Calculated properties

Formula, Symmetry, Case, Theory, Specific surface energy [J/m^2]
AgCuGa2Se4, I-4, (101) slab, r2SCAN meta-GGA, 0.38
Bi3Os3O11, Pn-3, (100) surface, r2SCAN meta-GGA, 1.02